Simulation summary

DFT (r2SCAN) gives In5B2AsSb6 (No. 160) a lattice constant a of 4.332 Å, a lattice constant c of 75.65 Å, a density of 5.676 g/cm³ and a mean distance to the nearest neighbour of 2.569 Å.

DD-RSH-CAM gives CaZrF6 (No. 67) a calculated band gap of 12.57 eV.